DFT results

Within DD-RSH-CAM, CdH12TeO9 [R3] (on the lattice of MgH12TeO9) is found to have a computed Eg^dir of 7.455 eV.
Cs₄Sr₂Cl₄IBr₃ [Amm2] was studied in rSCAN, where its computed Eg^dir equals 4.766 eV.
VSnIrS6 [Cm] was studied in rev-vdW-DF2 (remark: doubtful: the gap is so narrow that the bands may be crossed or inverted), where its computed Eg^dir equals 0.149 eV.
Within DSH, Pb2CdBr6 [P-31m] (-1.5% uniaxial strain along [11-20], other dimensions held) is found to have a computed Eg^dir of 4.366 eV.
Within HSE06, GaAl₄P₅ [I4̄m2] (using the GaAl₄As₅ cell parameters) is found to have a computed Eg^dir of 2.503 eV, a Hill-averaged shear modulus GH of 48.86 GPa, a second-order elastic constant C11 of 128.1 GPa, a second-order elastic constant C12 of 10.38 GPa, a second-order elastic constant C44 of 58.45 GPa and a Poisson's ratio from the Hill-averaged bulk and shear moduli of 0.183.
SiS [Cmc2₁] (uniaxial strain ∥ [100]: +2.25%, transverse dimensions constant) was studied in HSE06+D3(BJ) (remark: doubtful: the cells may differ in a second way, such as a distortion that only some of them made, so their differences needn't come from the stated change), where its computed Eg^dir equals 0.772 eV.
C2H4N2S2 [P21/c] (at 2 GPa) was studied in HSE06+D3(BJ), where its computed Eg^dir equals 3.277 eV.
Within PBEsol, Pb₅S₂Se₂Te [C2/m] is found to have a computed Eg^dir of 0.314 eV.
Within DD-RSH-CAM, C₃H₆N₈ [P1̄] (at 0.5 GPa) is found to have a computed Eg^dir of 7.082 eV.
Within evGW@r2SCAN, ZnSnAsP [I212121] (+2.4% uniaxial strain along [100]) is found to have a computed Eg^dir of 1.068 eV.
Within GW (G₀W₀@r2SCAN), C₁₀H₁₀AuN₂S₈ [P1̄] (remark: doubtful) is found to have a computed Eg^dir of 0.913 eV.
Within HSE06, RbCaSbBr₆ [P312] is found to have a computed Eg^dir of 3.889 eV, a Hill-averaged shear modulus GH of 4.38 GPa, a modulus of elasticity (Hill average) of 11.59 GPa, a second-order elastic constant C11 of 22.40 GPa, a second-order elastic constant C12 of 12.40 GPa and a second-order elastic constant C13 of 7.33 GPa.